Calculated properties

compound  space group  case  method  remark  result
Mg-Y-Sc-Co compound Mg₃YScCo₂  C2/m  -  HSEsol+SOC  doubtful: it includes the strain energy of another functional's geometry  ΔH_mix relative to Mg₃Y₂Co₂ (Cmmm) and Mg₃Sc₂Co₂ (Cmmm) 14.23 meV/atom
Ti-Mo-Rh compound Ti₃MoRh₂  P-3m1  (10-10)-oriented surface, thickness t = 11.3 Å  GGA-PBEsol  -  E_surf 2.8 J m-2
Cs2Cu2SSe  Amm2  (010) surface, 8.0 Å film  HSE12s  -  theoretical VBM–CBM gap 1.3 eV
Ga₃AlP₂SbAs  P1  -  rSCAN  doubtful: it includes the strain energy of another functional's geometry  ΔE_f -0.4 eV atom⁻¹
SrCuCo2F8  Cmmm  (010) surface, 3.6 Å film  r2SCAN+rVV10  -  magnetic moment 0.6 Bohr magnetons per atom
scandium titanium arsenide Sc₅TiAs₆  C2/m  (010)-oriented surface, thickness t = 11.4 Å  GGA-PBEsol  -  near-Fermi-level density of states (DOS, window half-width ≈ 0.2 eV) 0.325 states/eV per atom
calcium manganese rhenium oxide Ca₂MnRe₃O₁₆  Cm  -  rVV10  doubtful  average electron effective mass 7.48 m₀
La-Ru-Pd-Al compound LaRuPd₂Al₄  R-3m  neutral Pd-on-Al antisite (13-fold site), 32-atom host supercell  r²SCAN  -  near-Fermi-level density of states (DOS, window half-width ≈ 0.4 eV) 0.401 states/eV per atom